Simulation summary

r²SCAN+rVV10//rev-vdW-DF2 predicts that the reaction CCHCHCHCC* + O* → CCCHCHCC* + OH* on the Mo(111) surface (remark: the same calculation in rev-vdW-DF2 missed its lab check) has a transition-state energy relative to the separately adsorbed reactants of 1.41 eV.